[LAK on r2SCAN geometries] amorphous InGaZnO4 of low density (5.53 g/cm³), O atom (bonded to 1 In, 1 Ga and 1 Zn; 3.60 Å from the defect) at an O vacancy holding two H (charge +2; as one H on metal and a hydroxyl; the missing O was bonded to 1 Ga and 2 Zn; nearest metals Ga at 2.1 Å, Zn at 2.2 Å, Zn at 2.5 Å, Zn at 3.3 Å and Ga at 3.9 Å) (remark: such values missed their lab check; a learned potential made the glass): ¹⁷O quadrupole coupling constant (C_Q) = 5.14 MHz